Within WC, cubic GaB3N4 [P-43m, no. 215] is found to have a hole mass (harmonic mean over directions) of 0.668 m_e.

Within DFT-PBEsol, rhombohedral RbGeP [R3m, no. 160] is found to have a hole mass (harmonic mean over directions) of 0.242 m_e, a shear modulus (Hill average) of 25.71 GPa, a Young's modulus (Hill average) of 62.93 GPa, an elastic constant C11 of 80.55 GPa and an elastic constant C12 of 21.49 GPa.

Within r²SCAN+rVV10, hexagonal BaPb5Sr2Ta4O18 [P-6, no. 174] is found to have a hole mass (harmonic mean over directions) of 1.192 m_e and an energy of mixing from Ba3SrTa2O9 and Pb3SrTa2O9 in the P63/m structure of -6.427 meV/atom.

rhombohedral CdBe4S4Se [R3m, no. 160] was studied in DFT-PBEsol, where its hole mass (harmonic mean over directions) equals 0.471 m_e.

orthorhombic ScSbS2F2 [Pmn2_1, no. 31] was studied in DFT (LDA) (remark: doubtful), where its hole mass (harmonic mean over directions) equals 0.965 m_e.

triclinic CsSiS3 [P-1, no. 2] was studied in r²SCAN+D3(BJ), where its hole mass (harmonic mean over directions) equals 1.542 m_e.

Within DFT-r2SCAN, BaMg4O5 [C2/m] is found to have a hole mass (harmonic mean over directions) of 1.057 m_e.

rhombohedral ordered Cd0.25Zn0.75O [R-3m, no. 166] was studied in mBJ (remark: doubtful), where its hole mass (harmonic mean over directions) equals 1.022 m_e.

Within DFT-PBEsol, trigonal GaSiIO6 [P312, no. 149] is found to have a hole mass (harmonic mean over directions) of 0.879 m_e, a shear modulus (Hill average) of 90.07 GPa, a Young's modulus (Hill average) of 237.6 GPa, an elastic constant C11 of 337.2 GPa and an elastic constant C12 of 193.9 GPa.

monoclinic NaAlS2 [C2/c, no. 15] was studied in DFT (LDA) (remark: doubtful), where its hole mass (harmonic mean over directions) equals 0.650 m_e.

Within DFT-HSE06, monoclinic ordered FrTlI1.5Br0.5 [Pm, no. 6] (remark: doubtful) is found to have a hole mass (harmonic mean over directions) of 1.163 m_e.

rhombohedral Rb3Ag3Sb2 [R-3m, no. 166] was studied in DFT-PBEsol, where its hole mass (harmonic mean over directions) equals 0.648 m_e, its shear modulus (Hill average) equals 9.02 GPa, its Young's modulus (Hill average) equals 23.52 GPa, its elastic constant C11 equals 33.55 GPa and its elastic constant C12 equals 11.96 GPa.

monoclinic BaZrS3 [C2/m, no. 12] was studied in DFT-r2SCAN, where its hole mass (harmonic mean over directions) equals 0.553 m_e.

Within SCAN+rVV10, triclinic In2AlGa3P6 [P1, no. 1] is found to have a hole mass (harmonic mean over directions) of 0.234 m_e and an energy of mixing from InAl2P3 and InGa2P3 in the Cc structure of 1.362 meV/atom.

Within DFT-r2SCAN, trigonal AcScSO6 [P312, no. 149] is found to have a hole mass (harmonic mean over directions) of 1.252 m_e.

tetragonal LaSeO [I4/mmm, no. 139] was studied in DFT-PBEsol, where its hole mass (harmonic mean over directions) equals 0.572 m_e, its shear modulus (Hill average) equals 22.91 GPa, its Young's modulus (Hill average) equals 62.27 GPa, its elastic constant C11 equals 142.3 GPa and its elastic constant C12 equals 58.37 GPa.

tetragonal Li2CaOSe [P4/mmm, no. 123] was studied in MS-PBEl, where its hole mass (harmonic mean over directions) equals 0.713 m_e.

Within TASK, RbNaLi2Se2 [P4mm] (remark: doubtful) is found to have a hole mass (harmonic mean over directions) of 1.116 m_e.

hexagonal LiBaAs [P6_3/mmc, no. 194] was studied in DFT-r2SCAN, where its hole mass (harmonic mean over directions) equals 0.312 m_e.

Within optB88-vdW, monoclinic Cs2GeS3 [C2/m, no. 12] is found to have a hole mass (harmonic mean over directions) of 1.786 m_e.

YClIBr [C2] was studied in r²SCAN+D3(BJ) (remark: doubtful), where its hole mass (harmonic mean over directions) equals 1.365 m_e.

Within DFT-PBEsol, trigonal LaY2LuO6 [P3m1, no. 156] is found to have a hole mass (harmonic mean over directions) of 1.242 m_e, a shear modulus (Hill average) of 41.20 GPa, a Young's modulus (Hill average) of 112.9 GPa, an elastic constant C11 of 235.3 GPa and an elastic constant C12 of 152.9 GPa.

Within r²SCAN+D3(BJ), monoclinic HfZrSnS6 [Cm, no. 8] is found to have a hole mass (harmonic mean over directions) of 0.915 m_e, a highest zone-centre vibration of the computed cell of 340.9 cm⁻¹ and an energy of mixing from Hf2SnS6 and Zr2SnS6 in the C2/m structure of 0.225 meV/atom.

Within DFT-r2SCAN, tetragonal Al3PAs2 [I-4m2, no. 119] is found to have a hole mass (harmonic mean over directions) of 0.299 m_e.

Within r²SCAN+rVV10, Ge4SeS3 [Pm] is found to have a hole mass (harmonic mean over directions) of 1.265 m_e, a highest zone-centre vibration of the computed cell of 325.8 cm⁻¹ and an energy of mixing from GeSe and GeS in the Pnma structure of 4.910 meV/atom.

Within BEEF-vdW, orthorhombic KInS3 [Cmc2_1, no. 36] is found to have a hole mass (harmonic mean over directions) of 1.012 m_e.

Within PBEsol+U, MgCu2SiTe3Se [Cm] is found to have a hole mass (harmonic mean over directions) of 0.271 m_e.

MgCu2SiS2Se2 [Fmm2] was studied in DFT (LDA), where its hole mass (harmonic mean over directions) equals 0.443 m_e.

Within DFT-r2SCAN, trigonal KCdSbCl6 [P312, no. 149] (remark: doubtful) is found to have a hole mass (harmonic mean over directions) of 5.552 m_e.

Na2LiZr3Rh3Sn3 [Imm2] was studied in SG4 (remark: doubtful), where its hole mass (harmonic mean over directions) equals 0.699 m_e.

Within mBEEF, In2Al3P2Sb3 [R3m] (remark: doubtful: the gap is so narrow that the bands may be inverted) is found to have a hole mass (harmonic mean over directions) of 0.172 m_e.

Within SOGGA11, Ga3Al2As4Sb [Imm2] is found to have a hole mass (harmonic mean over directions) of 0.153 m_e.